First-principles data

Fe3Co3Ga2C (P4mm), at 1.5 GPa by rSCAN → density of states within about 0.2 eV of the Fermi level 0.548 states/eV per atom, spin polarisation near the Fermi level -16.37 %, largest spin moment on one atom 2.792 μB
CdI2-type PtSe₂, -2% uniaxial strain along [1-100] by PBE+D3(BJ) → density of states within about 0.2 eV of the Fermi level 0.240 states/eV per atom, energy relative to the unstrained cell 3.348 meV/atom, uniaxial stress, positive in tension -2.653 GPa
FePd (R-3m) by LAK → density of states within about 0.2 eV of the Fermi level 0.728 states/eV per atom, mean Fermi velocity 4.390 10⁵ m/s, spin polarisation near the Fermi level -68.40 %, largest spin moment on one atom 3.178 μB [experimental value: FePd (P4/mmm): ordered moment 2.9 μB (for Fe, neutron diffraction)]
MgLa₆Ga (P4/mmm) by DFT (r2SCAN) → density of states within about 0.2 eV of the Fermi level 1.257 states/eV per atom